a free-standing (110) film of 8 cation layers cut from monoclinic (P21/c) HfO2, with 1 × (O replaced by 2 F) on each face per 38 Å² cell by r²SCAN+rVV10 (remark: not checked against measurements) -> mean interplanar spacing of cation planes 1 and 2 over both film surfaces, indexed from each surface inwards 1.400 Å, mean interplanar spacing of cation planes 2 and 3 over both film surfaces, indexed from each surface inwards 2.164 Å, mean interplanar spacing of cation planes 3 and 4 over both film surfaces, indexed from each surface inwards 1.480 Å, mean interplanar spacing of cation planes 4 and 5 over both film surfaces, indexed from each surface inwards 2.125 Å